DFT results

ScGe (Cmcm, no. 63), (100) biaxial strain, ε = +0.5%
functional: MACE-MPA-0 (machine-learned potential)
average volume per atom: 19.4 A^3/atom